Computed values

Crystal	Symmetry	System	Theory	Remark	Result
otherwise uncovered (110) surface of AlAs	-	reaction H2(g) + Cl* → H* + HCl(g) (exchange with a surface group; the molecule's H atom bonds to the surface group's Cl atom, and the rest of the molecule stays on the surface) at a surface Al atom, a neighbouring As bears H, 1.36 nm² cell	RPBE//r²SCAN+rVV10	not checked against measurements; the products lie above the transition state; the saddle covers only part of the step	surface reaction barrier from the adsorbed reactant, E_act 0.79 eV; transition-state energy relative to the separated reactants 0.84 eV; ΔE‡_overall, largest rise from any state to a subsequent one, desorption step included 1.31 eV
monoclinic HfO2	P2_1/c	Ca_Hf–Ti_Hf center, charge -1, spin 1/2, about C1 symmetry, nucleus: Ca with 7 O at 2.19 to 2.53 Å, part of the defect, 4.51 Å from the atom with the most spin	r²SCAN on HSE06 geometries	this charge is never the stable one; the isotropic part lacks core polarization	isotropic ⁴³Ca hyperfine coupling a -3.92 MHz; anisotropic ⁴³Ca hyperfine constant b (A∥ = a + 2b) -0.95 MHz
Al2SbAs	P-4m2	C_Sb, an ordered alloy	r²SCAN+rVV10 with HSE06 band edges	this method missed its lab check	highest stable defect charge state 0.00 e; lowest charge state that is stable -1 e
amorphous mixed oxide of indium, gallium and zinc in the atomic proportions 3:1:1	-	In atom (bonded to 5 O and 1 H; to 6 O without the defect; 1.99 Å from the defect) at an O vacancy holding two H (charge +2; as one H on metal and a hydroxyl; the missing O was bonded to 3 In and 1 Zn; nearest metals In at 2.1 Å, In at 2.2 Å, Zn at 2.7 Å, In at 2.7 Å and Zn at 2.9 Å)	LAK on r²SCAN geometries	such values missed their lab check, which had only other elements; a learned potential made the glass	¹¹⁵In nuclear quadrupole coupling constant (C_Q) -135 MHz
(111)-oriented bixbyite In2O3 with a clean surface	-	ligand transfer O* + POCl3 → O-POCl2* + Cl*, which hands Cl to a top In atom (originally bonded to 5 O), 1.78 nm² cell	transition-state theory on r²SCAN+rVV10	not checked against measurements; the ligand ends on another atom	log10 of the rate constant for crossing the barrier from the initial state, in s⁻¹, at 150 °C 8.6; log10 of the rate constant for crossing the barrier from the initial state, in s⁻¹, at 250 °C 9.3; log10 of the rate constant for crossing the barrier from the initial state, in s⁻¹, at 350 °C 9.8
amorphous ternary oxide containing gallium and zinc in a mole ratio of 1 to 2	-	Zn atom (bonded to 4 O; 3.38 Å from the defect) at an O vacancy holding two H (charge +2; as one H on metal and a hydroxyl; the missing O was bonded to 4 Zn; nearest metals Zn at 1.8 Å, Zn at 1.9 Å, Zn at 2.1 Å, Zn at 2.4 Å and Zn at 3.4 Å)	DFT (r2SCAN)	such values missed their lab check; a learned potential made the glass; the sign means little, as η is near 1	electric quadrupole interaction constant C_Q(⁶⁷Zn) 15.5 MHz; EFG asymmetry parameter η 0.96
cubic ZnS (F-43m) with a 6.25% Cl fraction on the S sublattice (1.6×10²¹ cm⁻³)	-	periodic array of neutral dopants, at the undoped r2SCAN lattice, no spin-orbit coupling	LAK on r²SCAN geometries	the same calculation in HSE06 missed its lab check	calculated ΔE_g on doping (host-like band edges) -0.041 eV
zinc-blende ZnS	F-43m	interstitial H, charge +1, C3v symmetry, local vibrational mode: the 4th highest of 4 found about its light atoms, mostly of atoms other than the defect's H, in a phonon gap	DFT (r2SCAN)	its lab check passed, but had no case like this	harmonic isotope shift for ³²S → ³⁴S at an S atom 1.34 Å from the defect's H -1.9 cm-1
reaction Ni(CH2CHCH2)(Cp)* → Ni(CH2CHCH2)* + (Cp)* on Ni/Si-terminated NiSi(111) precovered with 2.6 H per nm²	-	1.16 nm² cell	harmonic transition-state theory on RPBE//rev-vdW-DF2	the barrier may be too high, as the path starts above the reactants' lowest state; the layer rearranges into a higher form than its reference, and a lower one may exist; DFT didn't follow the whole path; may be too fast, as any rise to the separated fragments isn't counted	base-10 logarithm of the reaction probability per incident gas molecule at 300 °C, if not blocked by the layer -12.5
tetragonal PbTiO3	P4mm	Ir on Pb's site	hybrid DFT (HSE06)	-	shortest Ir–O bond length, q = 0 1.95 Å; Δr(Ir) from the lattice site, q = 0 1.43 Å; shortest Ir–O bond length, q = -1 2.03 Å; Δr(Ir) from the lattice site, q = -1 1.55 Å
HCOOH* → HCO* + OH* on CO-precovered Ir(211) (9.1 CO/nm²)	-	1.09 nm² cell	harmonic transition-state theory on RPBE//rev-vdW-DF2	the reactant is unbound in this method, so this means little	log10 of the forward rate constant in s⁻¹ at 200 °C -2.4; log10 of the forward rate constant in s⁻¹ at 300 °C 0.3; log10 of the forward rate constant in s⁻¹ at 400 °C 2.2
N2H4 on the (321) surface of molybdenum precovered with 6.3 iodine atoms per nm²	-	1.11 nm² cell	rev-vdW-DF2	this method missed its lab check on clean surfaces	adsorption energy, with more negative values meaning stronger binding -1.39 eV; adsorption energy penalty vs. the clean surface (positive = weaker binding) 0.48 eV
shorted capacitor of wurtzite Al0.67Sc0.33N (0001) on Mo(110) and under Al(111)	-	8 cation planes thick, ordered alloy with zigzag chains of the rarer cation, bcc Mo and fcc Al strained to fit the film, abrupt single-domain model, polarized away from the top interface	r²SCAN+rVV10	not checked against measurements; an electrode reconstructed	out-of-plane polarization at the film center normalized to the bulk value 103 %
unsupported (111) nanosheet comprising 6 cationic layers of orthorhombic Pca21-HfO2	-	polar axis c, with 1 × (OH⁻ added on the positive face and H⁺ added on the negative face), doped with 2 Y for Hf and 1 O vacancy per 45 Å² cell, dopants in the outermost cation layer at the polarization's positive face	PBEsol on r²SCAN+rVV10 geometries	the same calculation in r2SCAN+rVV10 missed its lab check; includes a lasting rearrangement of the host	Y segregation energy relative to the slab centre (negative if favourable) -1.158 eV per Y
SiH3CH3 adsorbed on the C6H6-precovered, Si-terminated C54-TiSi2(111) surface (1.7 C6H6/nm²)	-	1.82 nm² cell	optB88-vdW//rev-vdW-DF2	the same calculation in rev-vdW-DF2 missed its lab check on clean surfaces; an adsorbed state may be short-lived	adsorption energy, with more negative values meaning stronger binding -0.45 eV
TaTiN2	I4_1/amd	Re_Ta, an ordered alloy	DFT (r2SCAN)	-	QTAIM atomic charge q(Re) 1.16 e; local magnetic moment on Re 0 μB; relaxation volume 0.7 Å3; minimum Re-N distance 2.14 Å; minimum Re-Ti distance 2.72 Å; minimum Re-Ta distance 2.75 Å
clean GaN(10-10) surface	-	reaction AsH3(g) → AsH2* + H* (dissociative adsorption; AsH2 goes to the Ga atom and H to the N atom) at two top atoms that face each other across a trough (bare Ga and bare N), 1.32 nm² cell	rev-vdW-DF2//r²SCAN+rVV10	r2SCAN+rVV10 missed its lab check on barriers	surface reaction barrier from the adsorbed reactant, E_act 0.23 eV; transition-state energy relative to the separated reactants -0.50 eV; backward reaction barrier 1.33 eV
isolated Sb adatom on W(100)	-	-	transition-state theory on PBEsol with r²SCAN+rVV10's prefactor	the same calculation in r2SCAN+rVV10 missed its lab check on barriers	single-path hopping rate in the most favorable direction at 25 °C 5.1e-09 s⁻¹; single-path hopping rate in the most favorable direction at 100 °C 8e-05 s⁻¹; single-path hopping rate in the most favorable direction at 250 °C 4.9 s⁻¹; single-path hopping rate in the most favorable direction at 400 °C 2200 s⁻¹
Pd atom occupying an Cu site in amorphous Cu50Ta50	-	mean over sites	PBEsol on r²SCAN geometries	not checked against measurements; a learned potential made the glass; only 2 sites gave a value; sites were chosen for an easy hop of the host's atom	attractive interaction energy with a neighbouring Cu vacancy (negative if repulsive) 0.02 eV; activation barrier for a jump into an adjacent vacant Cu site 0.65 eV
monoclinic ZrO2	P21/c	Ti on Zr's site next to a vacancy of O, charge +1, spin 1/2, on the O site with 3 Zr at a mean 2.09 Å, about C1 symmetry, nucleus: Zr with 7 O at 2.07 to 2.31 Å, 3.34 Å from the atom with the most spin	hybrid DFT (HSE06)	hardly checked against measurements for such a metal; the isotropic part lacks core polarization	axial hyperfine parameter b of ⁹¹Zr (defined by A∥ = a + 2b) -0.45 MHz
amorphous mixed oxide of indium, gallium and zinc in the atomic proportions 1:3:6	-	O atom (bonded to 1 Ga and 2 Zn; 3.95 Å from the defect) at an O vacancy holding two H (charge +2; as one H on metal and a hydroxyl; the missing O was bonded to 2 Ga and 1 Zn; nearest metals Ga at 1.8 Å, Ga at 1.9 Å, Zn at 2.6 Å, Zn at 3.2 Å and Ga at 3.4 Å)	LAK on r²SCAN geometries	such values missed their lab check; a learned potential made the glass	¹⁷O quadrupole coupling C_Q (eQV_zz/h) 4.35 MHz
gas-phase oxidative addition Cu(hfac) + SiH2Cl2 → Cu(SiH2Cl)(hfac)Cl	-	hfac: hexafluoroacetylacetonate	ωB97X-D3(BJ)	a species has a lower, rearranged form; a species is a high-lying triplet, not what would really form	entropy of reaction at 298 K and 1 bar -141.9 J/(mol K); zero-point energy correction to the reaction enthalpy -3.2 kJ mol⁻¹
OH-terminated α-cristobalite SiO2(101) with 4.9 single Si-OH groups per nm²	-	band of the antisymmetric C-H stretch of CH3 bonded to N (the lower in wavenumber of 2 such; 6 modes per cell) at the reacting site after the step O-Mo(NMe2)3* → O-MoH(NMe2)2* + MeN=CH2 (earlier: Mo(NMe2)4 binds at O-H and loses NMe2 as HNMe2), 1.6 nm² cell	rev-vdW-DF2	the product may have lower forms	average length of the bonds undergoing the stretching vibration 1.105 Å
AlGaSb2	P-4m2	Fe_i, an ordered alloy	hybrid DFT (HSE06)	a lower state may be missing; a further charge may be stable; this method missed its lab check	highest stable defect charge state 1 e; lowest charge state that is stable 0.00 e